We ran HSE on C8H7N3O3S (space group P-1, no. 2) and found that its theoretical band gap is 3.01 eV.
When the barium magnesium cadmium bromide BaMgCdBr6 (space group P-31c, no. 163) is calculated with HSE, the theoretical band gap is 4.77 eV.
We ran r2SCAN+rVV10 on C14H16CuN4O5 (space group P-1) and found that its mean Bader basin volume (N) is 15.1 Å³, its mean Bader basin volume (H) is 6.0 Å³, its mean Bader basin volume (Cu) is 9.2 Å³, its mean Bader basin volume (C) is 8.9 Å³ and its mean Bader basin volume (O) is 14.9 Å³.
We ran r²SCAN on intermetallic CrNiRu3 (space group P21/m, no. 11) and found that its magnetisation is 0.11 T and its spin polarisation at Fermi level is -3 %.
When intermetallic Mg4In4Ga (space group I4/mmm, no. 139) is calculated with r²SCAN, the theoretical band gap is 0.00 eV.
When Mg3FeAl12Si4O36B4 (space group Pm, no. 6) is calculated with r2SCAN+U, the mean Bader charge (Mg) is 1.77 e, the mean Bader charge (Fe) is 1.49 e, the mean Bader charge (Al) is 2.59 e, the mean Bader charge (Si) is 3.33 e, the mean Bader charge (B) is 2.43 e and the mean Bader charge (O) is -1.69 e.
We ran r²SCAN on intermetallic MnRhPt3 (space group Cmcm, no. 63) and found that its energy of formation is -0.36 eV per atom.
When intermetallic ScRu2Ga (space group P4/mmm, no. 123) is calculated with r²SCAN, the elastic constant (C11) is 284 GPa, the elastic constant (C12) is 132 GPa, the elastic constant (C13) is 138 GPa, the elastic constant (C33) is 274 GPa, the elastic constant (C44) is 90.1 GPa and the elastic constant (C66) is 74.3 GPa.
We ran r²SCAN on intermetallic SrGa6 (space group P4/mmm, no. 123) and found that its states at the Fermi level per eV per atom of its element (Sr 4d) is 0.53, its states at the Fermi level per eV per atom of its element (Ga 4s) is 0.037 and its states at the Fermi level per eV per atom of its element (Ga 4p) is 0.21.
When C12H12Na2O14Rb2 (space group P-1) is calculated with r²SCAN, the r2SCAN gap without the coupling is 5.16 eV.
We ran r²SCAN on TlHIF7 (space group P-1, no. 2) and found that its hole density of states mass is 5.6 m_e, its effective density of valence states at 300 K is 3.3e+20 per cm³ and its distance to the next valence band is 0.08 eV.
When MgNiSn3 (space group C2/m) is calculated with r²SCAN, the reflectance (450 nm) is 60 %, the reflectance (550 nm) is 64 %, the reflectance (633 nm) is 69 % and the reflectance (650 nm) is 69 %.